* BiSb (112̄0) (space group R3m, #160), 6.7 Å thick: DFT-PBEsol computed band gap 0.18 eV
* Li9Al4 (space group P-1): PET-MAD-S 1.6 (machine-learned potential) formation energy from the elements -0.17 eV/atom
* PtNi5 (space group Cmmm), (100) surface, 7.2 Å film: DFT-PBE electronic density of states near the Fermi level (within about 0.2 eV) 1.724 states/eV per atom, degree of spin polarisation around EF -79.65 %, largest atomic spin magnetic moment 0.751 Bohr magnetons
* GdYGe2 (space group Amm2), (010) surface, 4.3 Å film: PBEsol+U net magnetization 2.03 μB per atom
* LiBi8InTe14 (space group P2/m): r2SCAN+D3(BJ) (remark: doubtful: it includes the strain energy of another functional's geometry) formation energy from the elements -0.32 eV/atom
* fcc La (space group Fm-3m), (001) surface, 10.2 Å film: DFT-PBEsol surface energy per unit area 0.86 J/m^2
* CdTe (1 1 0), 7.0 Å thick: LAK ionisation energy 5.48 eV [measured: ionisation energy 5.78 eV ((110) face, photothreshold)]
* GaGeTe, neutral Ga vacancy in a sheet, periodic cell with 24 atoms: DFT-PBEsol (remark: doubtful) total spin moment ms of the cell 0.333 Bohr magnetons, largest atomic spin magnetic moment 0.062 Bohr magnetons
* Sb₂STe₂ (0 1 0) (space group C2/m, #12), 6.2 Å thick: DFT-PBE surface energy per unit area 0.30 J/m^2
* wurtzite LiBr (space group P63mc), Na substituting for Li, 1 in 18: DFT (LDA) (remark: doubtful: it includes the strain energy of another functional's geometry) energy of substitution 0.18 eV
* epsilon-In₂S₃: PET-OMat-S (machine-learned potential) elastic stiffness constant C44 16.40 GPa, Poisson's ratio from the Hill-averaged bulk and shear moduli 0.358, isotropic aggregate VP 4.583 km/s, transverse elastic wave velocity in the polycrystal 2.154 km/s, elastic-constant Debye temperature TD 254.1 K
* ZnCuAl₄O₈ (space group F4̄3m, #216): SevenNet-0 (machine-learned potential) formation energy from the elements -2.48 eV/atom
* CdMg₃S₃Se (space group R3m, #160): WC formation energy from the elements -1.25 eV/atom
* Nb₃WSi₈ (space group Immm, #71): DFT-PBE formation energy from the elements -0.43 eV/atom
* Co2Ni2SiGe (space group Pm): SevenNet-l3i5 (machine-learned potential) compression modulus 180 GPa
* theta-Al₂O₃ (space group C2/m, #12), neutral Al vacancy (6-fold site), 30-atom supercell, O-rich conditions: DFT-PBEsol energy of formation 4.95 eV